formula & symmetry & system & functional & result \\
\hline
AgLuSeTe & R-3m & - & r2SCAN+SOC & formation energy -1.13 eV/atom \\
selenium disulfide (SeS2) & C2 & +0.5% [010] uniaxial strain & r2SCAN+D3(BJ) & average lateral strain -0.179 % \\